{"formula": "inward diffusion of H at the Rh(111) surface", "case": "1.8 H atoms/nm², from its most stable site on the surface to that up to 2.15 Å deep, no tunneling", "xc": "RPBE + harmonic transition-state theory on rescaled rev-vdW-DF2 geometries and vibrations", "log10 of the rate constant in s⁻¹ (200 °C)": 5.2, "log10 of the rate constant in s⁻¹ (300 °C)": 6.6, "log10 of the rate constant in s⁻¹ (400 °C)": 7.5}
{"formula": "nitrogen diffusion from below toward the Ru(0001) surface", "case": "N coverage 5.2 atoms/nm² (3 per cell), most weakly bound atom moving from its most stable subsurface site (depth ≤ 2.15 Å) to its most stable surface site, the rest staying adsorbed", "xc": "BEEF-vdW + harmonic transition-state theory on rescaled rev-vdW-DF2 geometries and vibrations", "remark": "not checked against measurements", "log10 of the rate constant in s⁻¹ (200 °C)": 3.9, "log10 of the rate constant in s⁻¹ (300 °C)": 5.5, "log10 of the rate constant in s⁻¹ (400 °C)": 6.7}
{"formula": "porous organosilicate glass (SiCOH) with two methyl groups to three Si (modelled as Si27C18O45H54)", "case": "reaction Si-CH3 + HF → Si-F + CH4 of one molecule with one Si-CH3 bond, at one 1.84 Å bond picked for a low product, with the attacked Si bonded to 3 O and 1 C, and the leaving C to 3 H and 1 Si at angles of 109°, 111° and 113° to the bond", "xc": "transition-state theory on r2SCAN+rVV10", "remark": "not checked against measurements; the glass is a bond-switching model; may be several orders of magnitude too high; no tunnelling or back reaction", "log10 of the rate constant in s⁻¹ (once the molecule is beside the bond, 25 °C)": -13.1, "log10 of the rate per bond in s⁻¹ (in equilibrium with the gas at 1 bar, 25 °C)": -17.5}
{"formula": "gas-phase reaction AlH(CH3)2 → Al(CH2)(CH3) + H2", "xc": "transition-state theory on r2SCAN-D4//PBE0-D3(BJ) with Lindemann falloff", "remark": "the same calculation in ωB97M-V missed its lab check on main-group rates", "log10 of the rate constant in s⁻¹ (300 °C, in 100 Pa of N2)": -12.0}
{"formula": "hydrogen diffusion from below toward the Ir(111) surface", "case": "the most weakly bound atom of an adsorbed layer of 15.5 H atoms/nm² (9 per cell), with the others left on the surface, from its most stable site up to 2.15 Å deep to that on the surface, no tunneling", "xc": "rev-vdW-DF2 + harmonic transition-state theory", "remark": "not checked against measurements; a lower route may have been missed; rough, as the saddle is mainly a motion of other atoms; almost no barrier, so only a formal rate", "log10 of the rate constant in s⁻¹ (200 °C)": 13.0, "log10 of the rate constant in s⁻¹ (300 °C)": 13.1, "log10 of the rate constant in s⁻¹ (400 °C)": 13.1}
{"formula": "SiBCN glass (H atomic fraction 8%, model stoichiometry Si28B24N54C8H10)", "case": "reaction B-N + HF → B-F + H-N of one molecule with one B-N bond, single typical site: bond length 1.43 Å, B under attack with 3 N neighbors, departing N with 3 B neighbors and angles to the bond of 111° and 123°", "xc": "transition-state theory on r2SCAN+rVV10", "remark": "not checked against measurements; the glass is a bond-switching model; this glass's gap and easiest reactions may be those of defects; the attacked bond doesn't fully break; no tunnelling or back reaction", "log10 of the rate constant in s⁻¹ (once the molecule is beside the bond, 400 °C)": 1.6, "log10 of the rate per bond in s⁻¹ (in equilibrium with the gas at 1 bar, 400 °C)": 1.0, "log10 of the rate constant in s⁻¹ (once the molecule is beside the bond, 900 °C)": 6.1, "log10 of the rate per bond in s⁻¹ (in equilibrium with the gas at 1 bar, 900 °C)": 3.1}
{"formula": "amorphous SiOCN with 11% H (modelled as Si40O40N18C10H14)", "case": "reaction Si-C + NH3 → Si-NH2 + H-C of one molecule with one Si-C bond, at one 1.88 Å bond picked as typical, with the attacked Si bonded to 2 O, 1 N and 1 C, and the leaving C to 2 H and 2 Si at angles of 106°, 106° and 129° to the bond", "xc": "transition-state theory on r2SCAN+rVV10", "remark": "not checked against measurements; the glass is a bond-switching model; may be several orders of magnitude too high; no tunnelling or back reaction", "log10 of the rate constant in s⁻¹ (once the molecule is beside the bond, 25 °C)": -22.2, "log10 of the rate per bond in s⁻¹ (in equilibrium with the gas at 1 bar, 25 °C)": -30.1}
{"formula": "gas-phase reaction SiCl3OCH(CH2N(CH3)2)(CH3) → CH3N(CH3)CH2CHCH2 + SiCl3OH", "xc": "transition-state theory on CCSD(T)//PBE0-D3(BJ) with Lindemann falloff", "remark": "the same calculation in ωB97M-V missed its lab check on main-group rates", "log10 of the rate constant in s⁻¹ (300 °C, in 100 Pa of N2)": -8.4}
{"formula": "gas-phase reaction Rh(CH2CHCH2)3 → Rh(CH2CHCH2) + CH2CHCH2CH2CHCH2", "xc": "transition-state theory on PBE0-D3(BJ) with Lindemann falloff", "remark": "the same calculation in ωB97M-V missed its lab check on main-group rates; the saddle lies below the separated products", "log10 of the rate constant in s⁻¹ (300 °C, in 100 Pa of N2)": 0.7}
{"formula": "inward N diffusion at Al-terminated θ-CuAl2(001)", "case": "most weakly bound atom of a 5.5 atoms/nm² N adlayer (4 per cell), the rest remaining adsorbed, from its most stable subsurface site within 2.15 Å of the surface to its most stable site at a depth of 2.15–4.3 Å", "xc": "r2SCAN+rVV10 + harmonic transition-state theory on rescaled rev-vdW-DF2 geometries and vibrations", "remark": "not checked against measurements; a whole plane shifted sideways, so it may depend on the slab's size", "log10 of the rate constant in s⁻¹ (200 °C)": 2.9, "log10 of the rate constant in s⁻¹ (300 °C)": 4.7, "log10 of the rate constant in s⁻¹ (400 °C)": 6.0}
{"formula": "O penetration into Cu(110)", "case": "O areal density 1.8 nm⁻², initial state: most stable surface site, final state: most stable subsurface site no deeper than 2.15 Å", "xc": "RPBE + harmonic transition-state theory on rescaled rev-vdW-DF2 geometries and vibrations", "log10 of the rate constant in s⁻¹ (200 °C)": -7.5, "log10 of the rate constant in s⁻¹ (300 °C)": -3.9, "log10 of the rate constant in s⁻¹ (400 °C)": -1.4}
{"formula": "inward diffusion of F at the Si-terminated C54-TiSi2(111) surface", "case": "axes a < b < c, the most weakly bound atom of an adsorbed layer of 10.3 F atoms/nm² (7 per cell), with the others left on the surface, from its most stable site on the surface to that up to 2.15 Å deep", "xc": "BEEF-vdW + harmonic transition-state theory on rescaled rev-vdW-DF2 geometries and vibrations", "remark": "not checked against measurements; the clean surface is partly reconstructed; the layer reconstructs the surface, and other reconstructions may be lower; a whole plane shifted sideways, so it may depend on the slab's size; the saddle leads to a state with a displaced host atom", "log10 of the rate constant in s⁻¹ (200 °C)": -32.5, "log10 of the rate constant in s⁻¹ (300 °C)": -24.5, "log10 of the rate constant in s⁻¹ (400 °C)": -19.0}